First-principles data

According to r²SCAN, HfSc2Ru2Ga (I4/mmm, #139) has a bulk elastic modulus of 138 GPa.

At the HSE level, GaAl2P2Sb (100) (I-4m2, #119) (8.0 Å thick) shows an E_vac − E_CBM of 3.97 eV.

At the LDA level, Hf2N2O (010) (P21/m, #11) (5.1 Å thick) shows an IP of 4.25 eV.

According to HSE, Au replacing Ru (site 4 of 4) in Ru4Rh (P-3m1, #164) (12.5% Au substitution) has a density of states within about 0.4 eV of the Fermi energy of 0.688 states/eV per atom.

At the HSE level, Pb replacing Sn in Cu2CdSnS2Se2 (C2, #5) (substitution level 1/4) shows a ΔE_sub of 0.94 eV.

At the HSE level, CdZnSnSe4 (I-4, #82) shows a computed width of the largest electronic gap close to E_F of 1.824 eV and a computed gap between the highest occupied and lowest unoccupied levels of 1.824 eV.

According to TM, Pb replacing In (4-fold site) in CaIn5O8 (F-43m, #216) (substitution level 1/20) (remark: doubtful: it includes the strain energy of another functional's geometry) has a ΔE_sub of 0.11 eV.

According to SOGGA, AgInTe2 (silver indium ditelluride) (I-42d, #122) has a shear modulus (VRH average) of 14.42 GPa, an E_Hill of 39.19 GPa, an elastic stiffness coefficient c11 of 57.69 GPa, an elastic stiffness coefficient c12 of 40.30 GPa, an elastic stiffness coefficient c13 of 40.47 GPa and an elastic stiffness coefficient c33 of 57.74 GPa.

According to GGA-PBEsol, Pt2NiAg (11-20) (R-3m, #166) (5.5 Å thick) has a surface energy per unit area of 2.08 J/m².

According to LDA, MgPt2Al (I4/mmm) has a density of states within about 0.2 eV of the Fermi energy of 0.267 states/eV per atom and an avg. Fermi velocity v_F of 9.085 10⁵ m/s.

At the r2SCAN0 level, the neutral Ba self-interstitial in Ba4SrAu2O8 (I4/mmm, #139) (30 atoms/cell) shows a computed gap between the highest occupied and lowest unoccupied levels of 2.005 eV, a total spin magnetic moment of the cell of 2 μ_B and a largest single-site spin moment (m_max) of 0.493 μ_B.

At the GGA-PBEsol level, Y3MnAlPS6 (P1, #1) (closely spaced dopants) (remark: not the ground state; doubtful) shows a pair association energy (negative favors association) of 0.536 eV.

At the GGA-PBEsol level, a neutral Ge vacancy in HfFe2Ge (Fm-3m) (32-atom cell) (remark: doubtful: the moment doesn't fit the electron count, so bands are partly filled on this k-mesh) shows a total spin magnetic moment of the cell of 3.553 μ_B and a largest single-site spin moment (m_max) of 0.276 μ_B.

At the PBEsol+SOC level, Co2PdCuO (P4/mmm) (remark: doubtful: the cell and its end members may not have kept one structure) shows a mixing enthalpy with respect to Pm-3m Pd3CuO and Pm-3m Co3CuO of 25.79 meV per atom.

At the BEEF-vdW level, Hf3Nb3Si2 (R-3, #148) (remark: doubtful: it includes the strain energy of another functional's geometry) shows a formation energy of -0.28 eV per atom.

At the GGA-PBEsol level, CsNa2H2F (Immm, #71) (remark: without LO-TO splitting) shows a highest optical phonon frequency at Γ of 876 cm^-1.

According to GGA-PBEsol, Ti3Co2Al3 (10-10) (P-62m, #189) (11.6 Å thick) has an E_vac − E_F of 4.06 eV.

According to SCAN+rVV10, RuTlF6 (11-20) (R-3m, #166) (7.7 Å thick) has an E_vac − E_CBM of 6.54 eV.

At the r²SCAN level, a neutral Sb vacancy (site 3 of 3) in a sheet of Sb6STe8 (vs. pure elements, 30 atoms/cell) shows a defect formation energy of 1.71 eV.

At the SevenNet-l3i5 (machine-learned potential) level, Sr2CdAs2 (100) (Cmc21, #36) (4.4 Å thick) shows a surface energy per unit area of 0.61 J/m².

At the r²SCAN level, GaBAs2 (11-20) (P3m1, #156) (7.3 Å thick) shows a surface energy per unit area of 0.46 J/m².

According to rVV10, Te replacing Se (site 2 of 5) in Ti2Sn3Se10 (P-1, #2) (substitution level 1/20) has a density of states within about 0.4 eV of the Fermi energy of 0.401 states/eV per atom.

According to HSE12s, the (001) surface of Sc2TiO5 (Cmcm) (10.0 Å film) has a computed energy gap of 5.65 eV.

At the HSE level, ordered GeSe0.5Te0.5 (11-20) (R3m, #160) (8.2 Å thick) shows a surface energy per unit area of 0.21 J/m².